Fluorine on the oxygen site (FO) in Ba₄Bi₂O [I4mm] was studied in HSE06, where its transition level above valence band (+1/0) equals 1.07 eV and its transition level below conduction band (+1/0) equals 0.00 eV. A missing boron atom (VB) in silver orthoborate (Ag₃BO₃) [R3̄c] was studied in r²SCAN with HSE06 band edges, where its transition level above valence band (+2/+1) equals 0.35 eV, its transition level below conduction band (+2/+1) equals 1.87 eV, its transition level above valence band (+1/0) equals 0.94 eV, its transition level below conduction band (+1/0) equals 1.27 eV, its transition level above valence band (0/-1) equals 1.43 eV and its transition level below conduction band (0/-1) equals 0.79 eV. F on O's site next to interstitial O in α-Al2O3 [R-3c] was studied in HSE06 (remark: the host may rearrange around F_O–O_i(+1); F_O–O_i(-1) has rearranged away from the named sites), where its transition level above valence band (+1/-1) equals 2.66 eV and its transition level below conduction band (+1/-1) equals 5.45 eV. Within r²SCAN with HSE06 band edges, a missing oxygen atom (VO) in Hf₃ZrO₈ [I4̄2m] (on the 8i (0.25, 0.25, 0.35) site) (remark: further charges may be stable) is found to have an emission width at 300 K (hole capture at charge 0) of 0.66 eV. The (101) surface of Nb5Ga3 [I4/mcm] (ending in Nb over Ga) was studied in r2SCAN, where its tensile surface stress averaged over directions equals 0.9 N/m. Within r²SCAN+rVV10, the Ga₄SnSb₂Se(101) surface [I4̄2m] (half a layer of Sn termination above Ga, from the bulk band edges) is found to have an ionization potential of 4.5 eV. the CuMg₂V₂O₈(001) surface [P2₁/c] (O (out of VO) termination above O, V (out of VO) and Mg) was studied in r2SCAN, where its outer atoms move out from slab middle (O) equals 0.16 Å. Within r2SCAN, the (01-12) surface of Zr4O [R-3] (ending in half a plane of Zr over 2 Zr and 2 O and, on the other side, ending in half a plane of Zr over 2 Zr and O) is found to have a mean surface energy of 2.01 J/m² and a mean tensile surface stress averaged over directions of 1.5 N/m. RhHfTe4 [P2/m] was studied in r²SCAN+rVV10, where its volume equals 28 Å³ per atom. Nitrogen on the phosphorus site (NP) in SrCa₄P₈ [C2/m] (8j site at (0.22, 0.35, 0.73), most favorable growth conditions for the defect) was studied in r²SCAN with HSE06 band edges, where its formation energy with Fermi level at valence band top (charge +2) equals 2.00 eV, its formation energy with Fermi level at valence band top (charge +1) equals 1.47 eV and its formation energy with Fermi level at valence band top (charge 0) equals 1.19 eV. Within r2SCAN, the BaLa₂FeS₅(101) surface [I4/mcm] (half a layer of S termination above La) is found to have a surface energy of 0.7 J/m². The (101) surface of Li2LaTa2O7 [I4/mmm] (ending in O over La) was studied in r2SCAN, where its work function equals 1.5 eV. Within r2SCAN, the BaSn₃O₄(112̄0) surface [P6̄2c] (BaO termination above Sn, from the bulk band edges) is found to have an ionization potential of 4.0 eV. Within r2SCAN, the NiPd₄Al(001) surface [Cmmm] (Pd₂Al termination above NiPd₂ and, on the other side, NiPd₂ termination above Pd₂Al) is found to have a mean surface energy of 1.74 J/m² and a mean tensile surface stress averaged over directions of 1.7 N/m. Within HSE06, the hydrogen–vacancy complex (Hᵢ–V_Hf) in ferroelectric orthorhombic hafnium oxide (remark: the host may rearrange around v_Hf–H_i(+2); a lower state of v_Hf–H_i(+2) may be missing; shallow levels aren't counted) is found to have a highest stable charge of 2 e. Within HSE06, the MgCdTe₂(101) surface [Pm] (MgTe (out of MgCdTe₂) termination above MgCdTe₂, from the bulk band edges) is found to have an electron affinity of 3.1 eV.